Calculations on a 2D sheet of GaInSSe (space group Cm) (2-layer) with HSE06@PBE yield a computed band gap of 2.3 eV.

With GGA-PBEsol, we obtain for the (101̄0) facet of hafnium mononitride (HfN) (space group P6₃/mmc) (5.4 Å slab) (remark: doubtful) a work function of 3.9 eV. Measurements on HfN (Fm-3m) find a work function of 3.7 eV.

Calculations on the (100) surface of CaPdNiP2 (space group I-4m2) (8.0 Å film) with MACE-MPA-0 (machine-learned potential) yield a surface energy of 0.9 J/m².

Calculations on the (1 0 0) facet of Ni₂Co₅Rh (space group Pmmn) (10.1 Å slab) with vdW-DF2 yield a work function of 5.0 eV.

With mBEEF, we obtain for the neutral Zn vacancy in Zn₂NbHf (space group P4/mmm) (32-atom cell, chemical potentials of the pure elements) (remark: doubtful: it includes the strain energy of another functional's geometry) a defect formation energy of 2.3 eV.

With PET-OMat-S (machine-learned potential), we obtain for P substituting for C in KC (space group I41/acd) (1 in 16) a substitution energy of 0.5 eV.

With r²SCAN, we obtain for the (112̄0) facet of ScSH (space group P6̄m2) (8.7 Å slab) a surface energy of 1.3 J/m².

With r²SCAN, we obtain for the neutral Ti vacancy (6-fold site) in Ti₃GeN₂ (space group P6₃/mmc) (48-atom cell, chemical potentials of the pure elements) a defect formation energy of 3.5 eV.

Calculations on the (0 1 0) facet of LiC₂HO₂ (space group P1̄) (9.4 Å slab) with SCAN yield an electron affinity of 3.1 eV.

With PET-OMat-S+D3(BJ) (machine-learned potential), we obtain for MnMgTeSe (space group Pmm2) an energy of mixing from MgMnTe2 and MgMnSe2 in the P-4m2 structure of 10.07 meV/atom.

With BEEF-vdW, we obtain for Bi substituting for In (site 2 of 2) in Sc9In3N2 (space group P-3m1) (1 in 6) a density of states within about 0.4 eV of the Fermi level of 0.884 states/eV per atom.

Calculations on the (1 1 0) facet of Cd₂OSe (space group Cmc2₁) (10.8 Å slab) with r²SCAN+D3(BJ)-ATM (remark: doubtful: the cells may differ in a second way, such as a distortion that only some of them made, so their differences needn't come from the stated change) yield an ionization potential of 5.8 eV.

Calculations on the (1 0 0) facet of HPN₂ (space group P2₁2₁2₁) (9.3 Å slab) with r²SCAN yield an ionization potential of 6.2 eV.

Calculations on SnSi3O8 (space group P3) with r²SCAN-L yield an energy of formation of -2.5 eV per atom.

Calculations on a sheet of InGa2Te2Se (space group Cm) (2 layers) with optB88-vdW yield a mean electron mass of 0.25 electron masses.

With HSE, we obtain for I replacing Te (next to 2 Hg and 2 Mg) in HgCd₂Mg₂Te₅ (space group Cm) (1 in every 15 substituted) a computed widest gap near the Fermi level of 1.683 eV and a computed gap between filled and empty levels of 0.000 eV.

Calculations on SnRh₃ (space group Pm3̄m) with WC+SOC yield a density of states within about 0.4 eV of the Fermi level of 1.119 states/eV per atom.

Calculations on Cd replacing Sb (site 3 of 3) in Mo₂Sb₃ (space group C2/m) (1 in every 18 substituted) with r²SCAN (remark: doubtful: the average over energy may be far from the value at the Fermi level itself, and can even change the other way) yield a density of states within about 0.4 eV of the Fermi level of 0.467 states/eV per atom.

Calculations on a sheet of MoTe2 (space group P-6m2) (3 layers) with LDA yield a cleavage energy of 0.2 J/m².

Calculations on Fe replacing Ir in IrSr₃LiO₆ (space group R3̄c) (1 in every 4 substituted) with GGA-PBEsol yield a substitution energy of -1.4 eV.

With HSE03, we obtain for the (1 0 0) facet of AgBa₂SbO₆ (space group I4/m) (5.6 Å slab) a computed smallest direct gap of 1.240 eV.

Calculations on Ga₃PtBa (space group I4mm) with GGA-PBEsol yield a density of states within about 0.4 eV of the Fermi level of 0.491 states/eV per atom.

With HSE, we obtain for a neutral C antisite on the N site (site 5 of 5) in NbTi₅CN₅ (space group P3m1) (48 atoms/cell) a density of states within about 0.4 eV of the Fermi level of 0.280 states/eV per atom.

With r²SCAN, we obtain for the neutral Bi vacancy in BiFe₂NaO₆ (space group R3) (40-atom cell, chemical potentials of the pure elements) a defect formation energy of 5.1 eV.

With HISS, we obtain for the (1 1 0) facet of Ni₄TiMg₃ (space group P4/mmm) (4.2 Å slab) a computed band gap of 0.0 eV.

With r²SCAN, we obtain for magnesium metasilicate post-perovskite an energy of formation of -2.8 eV per atom. Experimentally, MgSiO3 (enstatite, Pbca) has a formation enthalpy of -1546.8 kJ/mol, or -3.2063 eV/atom (298 K).

Calculations on a neutral Pb antisite on the Te site (next to 3 K, 1 Pb and 2 Zr) in ZrPbK₂Te₄ (space group P2/m) (32-atom cell, chemical potentials of the pure elements) with OFR2 (remark: doubtful: it includes the strain energy of another functional's geometry) yield a defect formation energy of 2.7 eV.

Calculations on a neutral Y vacancy in YCu3Ga2 (space group Cmmm) (36-atom cell, from the pure elements) with r²SCAN yield a defect formation energy of 3.9 eV.

Calculations on the (0 1 0) facet of La₂OS₂ (space group Cmc2₁) (15.3 Å slab) with r²SCAN yield an ionization potential of 4.9 eV.

Calculations on the (112̄0) facet of RhCsSe₂ (space group P3̄m1) (11.6 Å slab) with HISS yield a computed smallest direct gap of 1.597 eV.

With BEEF-vdW, we obtain for Ir₂RuSi₂ (space group P3̄m1) a density of states within about 0.4 eV of the Fermi level of 0.572 states/eV per atom.

Calculations on Cd replacing Mg in GaAgPtMg (space group F4̄3m) (1 in every 8 substituted) with GGA-PBEsol yield a substitution energy of 1.0 eV.